Compound & Symmetry & Case & Method & Remark & Result \\
\hline
WC-type NbN & P-6m2 & Ta_Nb, with 25% tantalum & DFT-r2SCAN & - & mean density of states in a window of roughly ±0.4 eV centred on E_F 0.084 states/eV per atom \\
Ga₄PAs₃ & R3m & Gaᵢ⁰, 32-atom supercell, referenced to the pure elements & DFT (LDA) & doubtful: it includes the strain energy of another functional's geometry & defect formation enthalpy ΔH_f 2.80 eV \\